At the r2SCAN level, the (110) surface of Bi1 Ga1 O3 (Cm) shows a surface energy of 0.81 J/m2.

At the r2SCAN+rVV10 level, Ru3AlSb4 (Pm) shows a volume of 19.4 Å³/atom.